DFT results

[HSE06-D3(BJ) on r2SCAN+rVV10 geometries] 6-layer stack of BN in Ab Ca Bc Ca Ab Bc stacking, stacking order: bottom → top, anions: uppercase (remark: not checked against measurements): ΔV (top vacuum − bottom vacuum) = 118.8 mV, perpendicular 2D polarization P⊥ (positive from bottom to top) = 1.052 pC/m
[optB86b-vdW] SnS2-supported PtSSe layer (S-Pt-Se bottom to top) in AbC CbA registry, anion positions in capital letters, lowest plane first, strained to remove the lattice mismatch (remark: not checked against measurements): ΔV (top vacuum − bottom vacuum) = 658.6 mV
[optB86b-vdW] bilayer of GaSe-type Ga2SSe (S-Ga-Ga-Se from the bottom) on ZrS2 in AbC AbbA stacking, anion positions in capital letters, lowest plane first, strained to remove the lattice mismatch (remark: not checked against measurements): ΔV (top vacuum − bottom vacuum) = 293.3 mV, rigid-layer shear mode frequency = 19.2 1/cm, rigid-layer compressional mode frequency = 34.0 1/cm
[optB86b-vdW] bilayer of GaSe-type Ga2SSe (S-Ga-Ga-Se from the bottom) on GaS in AbbA BccB stacking, anion positions in capital letters, lowest plane first, strained to remove the lattice mismatch (remark: not checked against measurements): ΔV (top vacuum − bottom vacuum) = 238.2 mV, rigid-layer shear mode frequency = 15.8 1/cm, rigid-layer compressional mode frequency = 28.9 1/cm
[rev-vdW-DF2] AbbA/BaC-stacked HfSSe over GaSe (S, Hf and Se planes from the bottom up), anion positions in capital letters, lowest plane first, strained to remove the lattice mismatch (remark: not checked against measurements): ΔV (top vacuum − bottom vacuum) = -74.0 mV, rigid-layer shear mode frequency = 11.0 1/cm, rigid-layer compressional mode frequency = 26.5 1/cm
[rev-vdW-DF2] a bilayer of GaSe-type GaInSe2 (Se-Ga-In-Se from the bottom) in AbbA BaaB stacking, sites lettered from the bottom, anions in capitals (remark: not checked against measurements): ΔV (top vacuum − bottom vacuum) = -374.2 mV, rigid-layer shear mode frequency = 11.8 1/cm, rigid-layer compressional mode frequency = 24.5 1/cm
[HSE06-D3(BJ) on r2SCAN+rVV10 geometries] bilayer of SnSSe (S-Sn-Se from the bottom) on GaSe in AbbA AbC stacking, anion positions in capital letters, lowest plane first, strained to remove the lattice mismatch (remark: not checked against measurements): ΔV (top vacuum − bottom vacuum) = 312.4 mV
[rev-vdW-DF2] ZrS2-supported PtSSe layer (Se-Pt-S bottom to top) in AbC CbA registry, anion positions in capital letters, lowest plane first, strained to remove the lattice mismatch (remark: not checked against measurements): ΔV (top vacuum − bottom vacuum) = -454.3 mV
[HSE06-D3(BJ) on r2SCAN+rVV10 geometries] bilayer of α-In2Se3-type In2Te3 (fourfold side down) in AbBcA AbBcA stacking, stacking order: bottom → top, anions: uppercase (remark: not checked against measurements; a layer's own planes slip at some shifts, so it may keep its form only by symmetry): ΔV (top vacuum − bottom vacuum) = -2001.4 mV